Calculated properties

Q: What does r2SCAN give for the (100) surface of FeB-type TiSi (Pnma) (9.7 Å film)?
A: The E_surf is 2.47 J m-2.

Task: estimate the PBEsol result for W replacing Nb (W_Nb) in NbO₅Ta (P2/m) (1 in 4) (remark: doubtful).
Answer: substitution energy 2.31 eV

Task: estimate the PET-OMAD-S (machine-learned potential) result for AlAsGaSb (R3m).
Answer: formation energy per atom -0.19 eV/atom

Q: What does PBEsol give for a (112̄0) slab of InO₃Sc (R3c) (5.4 Å film)?
A: The average nearest-neighbor distance ⟨dNN⟩ is 2.027 angstrom, the slab thickness d between the centres of the outermost atoms is 4.547 angstrom and the smallest interatomic separation is 1.905 angstrom.

Q: What does PBE give for Zr replacing Nb (Zr_Nb) in high-temperature tetragonal NbO₅P (1 in 4)?
A: The M_tot per cell is 0.926 μB and the maximum site-projected spin moment is 0.346 μB.

Q: What does EAM (force field) give for a (101) slab of CuAl2-type NiZr₂ (6.1 Å film)?
A: The E_surf is 1.90 J m-2.

Q: What does rev-vdW-DF2 give for a (100) slab of CGe₂Si₂Sn (Imm2) (5.8 Å film) (remark: doubtful: it includes the strain energy of another functional's geometry)?
A: The E_surf is 1.21 J m-2.

Task: estimate the PBEsol result for C replacing N (C_N) (site 3 of 3) in Al₅GaN₃P₃ (Cm) (1 in 9).
Answer: unit-cell edge length a 12.68 angstrom, cell parameter along the b axis 3.429 angstrom, lattice constant c 8.534 angstrom, average of the 4 shortest interatomic distances from the doping site 1.966 angstrom and ΔV/V (per-atom volumes) 0.410 %